Calculated properties

* Sr2Co(BO3)2 (C2/m): r2SCAN+U root-mean-square displacement of boron atoms along a at 298 K 0.072 Å, root-mean-square displacement of boron atoms along b at 298 K 0.070 Å, square root of the c-axis mean-square displacement (MSD) of B at 298 K 0.079 Å, root-mean-square displacement of oxygen atoms along a at 298 K 0.082 Å, root-mean-square displacement of oxygen atoms along b at 298 K 0.079 Å, square root of the c-axis mean-square displacement (MSD) of O at 298 K 0.105 Å
* BaNdInO4 (P21/c): r2SCAN meta-GGA root-mean-square displacement of indium atoms along a at 298 K 0.068 Å, root-mean-square displacement of indium atoms along b at 298 K 0.073 Å, square root of the c-axis mean-square displacement (MSD) of In at 298 K 0.061 Å, root-mean-square displacement of oxygen atoms along a at 298 K 0.102 Å, root-mean-square displacement of oxygen atoms along b at 298 K 0.102 Å, square root of the c-axis mean-square displacement (MSD) of O at 298 K 0.107 Å
* antipolar orthorhombic zirconium oxide: r2SCAN meta-GGA root-mean-square displacement of zirconium atoms along a at 298 K 0.054 Å, root-mean-square displacement of zirconium atoms along b at 298 K 0.055 Å, square root of the c-axis mean-square displacement (MSD) of Zr at 298 K 0.053 Å, root-mean-square displacement of oxygen atoms along a at 298 K 0.072 Å, root-mean-square displacement of oxygen atoms along b at 298 K 0.069 Å, square root of the c-axis mean-square displacement (MSD) of O at 298 K 0.067 Å
* InCr<sub>2</sub>VO<sub>6</sub> (No. 146): r2SCAN+U square root of the c-axis mean-square displacement (MSD) of In at 298 K 0.066 Å, square root of the mean-square displacement (MSD) of In along an axis normal to c at 298 K 0.060 Å, square root of the c-axis mean-square displacement (MSD) of Cr at 298 K 0.057 Å, square root of the mean-square displacement (MSD) of Cr along an axis normal to c at 298 K 0.054 Å, square root of the c-axis mean-square displacement (MSD) of V at 298 K 0.059 Å, square root of the mean-square displacement (MSD) of V along an axis normal to c at 298 K 0.058 Å
* potassium amidosulfonate (No. 57): r2SCAN meta-GGA root-mean-square displacement of hydrogen atoms along a at 298 K 0.229 Å, root-mean-square displacement of hydrogen atoms along b at 298 K 0.178 Å, square root of the c-axis mean-square displacement (MSD) of H at 298 K 0.211 Å, root-mean-square displacement of sulfur atoms along a at 298 K 0.129 Å, root-mean-square displacement of sulfur atoms along b at 298 K 0.119 Å, square root of the c-axis mean-square displacement (MSD) of S at 298 K 0.115 Å
* CuHg<sub>2</sub>AlSe<sub>4</sub> (No. 82): r2SCAN+rVV10 square root of the c-axis mean-square displacement (MSD) of Se at 298 K 0.122 Å, square root of the mean-square displacement (MSD) of Se along an axis normal to c at 298 K 0.117 Å
* iron diindium tetraselenide (No. 121): r2SCAN+rVV10 square root of the c-axis mean-square displacement (MSD) of Fe at 298 K 0.112 Å, square root of the mean-square displacement (MSD) of Fe along an axis normal to c at 298 K 0.131 Å, square root of the c-axis mean-square displacement (MSD) of In at 298 K 0.125 Å, square root of the mean-square displacement (MSD) of In along an axis normal to c at 298 K 0.114 Å, square root of the c-axis mean-square displacement (MSD) of Se at 298 K 0.113 Å, square root of the mean-square displacement (MSD) of Se along an axis normal to c at 298 K 0.122 Å
* Ba2Mn2Bi2O (P63/mmc): r2SCAN+rVV10 square root of the c-axis mean-square displacement (MSD) of O at 298 K 0.093 Å, square root of the mean-square displacement (MSD) of O along an axis normal to c at 298 K 0.115 Å
* BaYAgTe3 (Cmcm): r2SCAN+rVV10 root-mean-square displacement of yttrium atoms along a at 298 K 0.101 Å, root-mean-square displacement of yttrium atoms along b at 298 K 0.110 Å, square root of the c-axis mean-square displacement (MSD) of Y at 298 K 0.104 Å, root-mean-square displacement of tellurium atoms along a at 298 K 0.104 Å, root-mean-square displacement of tellurium atoms along b at 298 K 0.108 Å, square root of the c-axis mean-square displacement (MSD) of Te at 298 K 0.107 Å
* Ra3In2O5Cl2 (I4/mmm): r2SCAN meta-GGA square root of the c-axis mean-square displacement (MSD) of Ra at 298 K 0.099 Å, square root of the mean-square displacement (MSD) of Ra along an axis normal to c at 298 K 0.089 Å, square root of the c-axis mean-square displacement (MSD) of In at 298 K 0.076 Å, square root of the mean-square displacement (MSD) of In along an axis normal to c at 298 K 0.069 Å, square root of the c-axis mean-square displacement (MSD) of O at 298 K 0.116 Å, square root of the mean-square displacement (MSD) of O along an axis normal to c at 298 K 0.103 Å
* Tl2Ni(SO4)2·6H2O (P21/c): r2SCAN+U root-mean-square displacement of thallium atoms along a at 298 K 0.178 Å, root-mean-square displacement of thallium atoms along b at 298 K 0.175 Å, square root of the c-axis mean-square displacement (MSD) of Tl at 298 K 0.181 Å, root-mean-square displacement of nickel atoms along a at 298 K 0.128 Å, root-mean-square displacement of nickel atoms along b at 298 K 0.127 Å, square root of the c-axis mean-square displacement (MSD) of Ni at 298 K 0.122 Å
* CdSO4·H2O (P21/c): r2SCAN meta-GGA root-mean-square displacement of sulfur atoms along a at 298 K 0.087 Å, root-mean-square displacement of sulfur atoms along b at 298 K 0.092 Å, square root of the c-axis mean-square displacement (MSD) of S at 298 K 0.112 Å, root-mean-square displacement of oxygen atoms along a at 298 K 0.112 Å, root-mean-square displacement of oxygen atoms along b at 298 K 0.124 Å, square root of the c-axis mean-square displacement (MSD) of O at 298 K 0.139 Å